Simulation summary

Within HSE06, a neutral Mo-on-Hf antisite in HfTiMoCo (F-43m) (32-atom cell) (remark: doubtful) is found to have a D(E) averaged from about 0.4 eV below to about 0.4 eV above EF of 0.374 states/eV per atom.
Cr4TaSc (F-43m) was studied in PBEsol, where its D(E) averaged from about 0.4 eV below to about 0.4 eV above EF equals 0.664 states/eV per atom.
Ti6O7 (C2/m) was studied in GFN1-xTB (tight binding), where its D(E) averaged from about 0.4 eV below to about 0.4 eV above EF equals 1.270 states/eV per atom.
Within PBEsol, Ti8C5O3 (R-3m) is found to have a D(E) averaged from about 0.4 eV below to about 0.4 eV above EF of 0.349 states/eV per atom.
Cu8Mg3Sr (P3m1) was studied in r²SCAN+rVV10, where its D(E) averaged from about 0.4 eV below to about 0.4 eV above EF equals 0.335 states/eV per atom.
Substitutional As on the N site (site 2 of 3) in Zr6CN5 (C2/m) (6.67% As doping) was studied in LDA, where its D(E) averaged from about 0.4 eV below to about 0.4 eV above EF equals 0.306 states/eV per atom.
Within rVV10, Hf4S5Se2Te (Cm) (remark: doubtful: the average over energy may be far from the value at the Fermi level itself, and can even change the other way) is found to have a D(E) averaged from about 0.4 eV below to about 0.4 eV above EF of 0.192 states/eV per atom.
AlFeGe (P4/nmm) was studied in r2SCAN, where its D(E) averaged from about 0.4 eV below to about 0.4 eV above EF equals 0.604 states/eV per atom.
Within HSEsol, AlGa3La3 (P-1) is found to have a D(E) averaged from about 0.4 eV below to about 0.4 eV above EF of 0.534 states/eV per atom.
Neutral interstitial C in SnPtCa (P31m) (supercell of 27 atoms) was studied in r2SCAN, where its D(E) averaged from about 0.4 eV below to about 0.4 eV above EF equals 0.433 states/eV per atom.
Within HSE06, P substituting for N (site 2 of 2) in Nb7C3N4 (P-6m2) (25% P) is found to have a D(E) averaged from about 0.4 eV below to about 0.4 eV above EF of 0.379 states/eV per atom.
A neutral Ge-on-Ni antisite (11-fold site) in HfNi3Ge2 (P63/mmc) (36-atom cell) was studied in BEEF-vdW, where its D(E) averaged from about 0.4 eV below to about 0.4 eV above EF equals 0.504 states/eV per atom.
Within optB88-vdW, substitutional Cl on the S site (site 4 of 7) in TaHf3S7Se (P3m1) (1 of 28 replaced) (remark: doubtful: the average over energy may be far from the value at the Fermi level itself, and can even change the other way) is found to have a D(E) averaged from about 0.4 eV below to about 0.4 eV above EF of 0.173 states/eV per atom.
Within PBEsol, a neutral missing Se atom in Cd2Mg2S3Se (Cmmm) (supercell of 32 atoms) is found to have a D(E) averaged from about 0.4 eV below to about 0.4 eV above EF of 0.023 states/eV per atom.
A neutral missing Se atom in YCaSeS (R3m) (supercell of 28 atoms) was studied in LDA, where its D(E) averaged from about 0.4 eV below to about 0.4 eV above EF equals 0.378 states/eV per atom.
Substitutional Zn on the Al site in AlAu (I4/mcm) (1 of 16 replaced) was studied in HSE06, where its D(E) averaged from about 0.4 eV below to about 0.4 eV above EF equals 0.234 states/eV per atom.
Within PBEsol, substitutional Ba on the Zr site (8-fold site) in Mn5Si3-type Zr5Si3 (1 of 20 replaced) is found to have a D(E) averaged from about 0.4 eV below to about 0.4 eV above EF of 0.607 states/eV per atom.
A neutral Zn-on-Pt antisite defect in Zn3Pt (Pm-3m) (supercell of 32 atoms) was studied in HSE06, where its D(E) averaged from about 0.4 eV below to about 0.4 eV above EF equals 0.251 states/eV per atom.
Zn3Ir3Mg2 (Amm2) was studied in r²SCAN+SOC, where its D(E) averaged from about 0.4 eV below to about 0.4 eV above EF equals 0.467 states/eV per atom.
Within HISS, a neutral missing Zn atom (site 3 of 3) in Zn3Au4Sc (P4/mmm) (supercell of 32 atoms) is found to have a D(E) averaged from about 0.4 eV below to about 0.4 eV above EF of 0.294 states/eV per atom.
A neutral Co-on-Ni antisite defect in NiCoY2B2N2 (P-4m2) (supercell of 32 atoms) was studied in r2SCAN, where its D(E) averaged from about 0.4 eV below to about 0.4 eV above EF equals 0.284 states/eV per atom.
Fe substituting for Ir in MgScIrNi (F-43m) (1 in 8) was studied in r2SCAN, where its D(E) averaged from about 0.4 eV below to about 0.4 eV above EF equals 0.441 states/eV per atom.
Within r²SCAN+rVV10, a neutral missing Ca atom in Cu2CaSrP2 (P-3m1) (supercell of 24 atoms) is found to have a D(E) averaged from about 0.4 eV below to about 0.4 eV above EF of 0.208 states/eV per atom.
Ga3Y7N2 (P2/m) was studied in MS-B86bl, where its D(E) averaged from about 0.4 eV below to about 0.4 eV above EF equals 0.420 states/eV per atom.